Calculated properties

rutile TiO2 [P42/mnm], neutral Ti vacancy, 24-atom cell, O-rich; LAK (remark: doubtful: it includes the strain energy of another functional's geometry); formation energy 6.22 eV
PdSe [P63/mmc, no. 194]; BLYP; density of states within about 0.4 eV of the Fermi level 0.553 states/eV per atom
ordered BiSbSe0.5S1.5Te [Pm, no. 6], ultrathin sheet, 2 layers; PET-OMAD-S+D3(BJ) (machine-learned potential); cleavage energy 0.63 J/m2
ordered Cd0.5Hg0.5S0.5Te0.5 [P3m1, no. 156]; SevenNet-l3i5 (machine-learned potential); bulk modulus 37 GPa
tetragonal ZrAl3, neutral Al-site vacancy (site 1 of 3), 40-atom cell; rev-vdW-DF2; density of states within about 0.4 eV of the Fermi level 0.322 states/eV per atom
α-cristobalite SiO2 [P41212], (001) surface, 7.1 Å film; WC (remark: doubtful: it includes the strain energy of another functional's geometry); surface energy 1.96 J/m2 [measured: SiO2 (amorphous): mean surface energy = 0.26 J/m² (siloxane (Si-O-Si) surface)]
Pb3ZrTi2O9 [Cm], neutral Zr-on-Pb antisite (5-fold site), 30-atom cell; r2SCAN+rVV10; computed widest gap near the Fermi level 2.612 eV; computed gap between filled and empty levels 0.000 eV
PtAu2Cu9 [P-3m1]; EAM (force field); volume 12.6 Å³/atom